Calculated properties

We ran r2SCAN+D3(BJ) on a Co dopant on a Ni site in CdI2-type NiO$_{2}$ (1 of 9 replaced) and found that its ΔE$_{sub}$ is -0.41 eV.